DFT results

r2SCAN+rVV10 on rev-vdW-DF2 geometries predicts that an ordered monolayer of the carboxylic acid C11H5F17O2 (R-COOH → RCOO* + ½ H2, R = 1H,1H,2H,2H-perfluorodecyl) on bare Ag(111) (remark: not checked against measurements; a small difference, which magnifies errors) has a ΔE per added molecule (2.32 → 2.78 molecules/nm², ΔE < 0 favorable) of -1.3 eV and a ΔE per added molecule (2.78 → 3.47 molecules/nm², ΔE < 0 favorable) of -1.6 eV.

r2SCAN+rVV10 gives O$_{2}$ on α-quartz SiO$_{2}$(0001) with a surface F density of 9.7 nm⁻² (associative (non-dissociative) adsorption at 0.70 nm⁻²) a d$_{min}$(O_ads···Si_surf), nonbonded of 3.39 Å and a largest change in oxygen-oxygen bond length on adsorption of 0.000 Å.